First-principles data

Calculations on an ultrathin sheet of CdI₂ (cadmium(II) iodide) with HSE03 yield an electron affinity of 3.65 eV. With r2SCAN+SOC, we obtain for the (11-20) surface of WMo3Ru4 [P-6m2] (5.5 Å film) a work function of 4.40 eV. Calculations on a neutral Iᵢ center in monoclinic RbZnI₃ [C2/m, No. 12] (simulation box of 30 atoms) with hybrid DFT (HSE06) yield a calculated widest gap near the Fermi level of 2.268 eV, a calculated gap between filled and empty levels of 1.361 eV, a net spin moment of the cell of 1 μB and a largest spin moment on one atom of 0.540 μB. With hybrid DFT (HSE06), we obtain for the orthorhombic Cd₂HgTe₃ (100) surface [Pmn2₁, No. 31] (9.2 Å thick film) a surface energy of 0.19 J/m². Calculations on a Mn_Fe center in tetragonal WFePd₆ [P4/mmm, No. 123] (site fraction 1/4) with r2SCAN+rVV10 yield a substitution energy of -1.40 eV. Calculations on an In_Sn center (site 1 of 3) in monoclinic Sn₃Ge₁₃ [Cm, No. 8] (site fraction 1/6) with AM05 (remark: doubtful: it includes the strain energy of another functional's geometry) yield a substitution energy of 0.37 eV. Calculations on orthorhombic Nb₃Cd₂ [Fmmm, No. 69] with MS-PBEl yield a density of states within about 0.4 eV of the Fermi level of 0.622 states/eV per atom. With DFT-PBEsol, we obtain for FrKCl2 [R-3m] a shear modulus (Hill average) of 7.67 GPa, a Young's modulus (Hill average) of 19.81 GPa, an elastic constant C11 of 24.37 GPa, an elastic constant C12 of 9.02 GPa and an elastic constant C13 of 13.00 GPa.